First-principles data

a-SiO2 with OH coverage of 4.1 nm⁻², C atom (in C3H9Si; bonded to 3 H and Si; one of 3 alike) of the adsorbed product of the step O-H* + SiMe3Cl → O-SiMe3* + HCl, adsorbate coverage of 0.69 per nm²
functional: r²SCAN on r²SCAN+rVV10 geometries
remark: one small patch, and a learned potential made the glass; the surface is metastable, as it has a lower form; the product may have lower forms
Bader charge of C (ground state): -0.62 e
Bader charge of C (with the core hole, counting its charge): -1.37 e
adsorbate's gain of Bader electrons with the core hole (which overstates the charge transfer): 0.07
range of the initial-state C 1s shifts over the like atoms (highest less lowest): 0.39 eV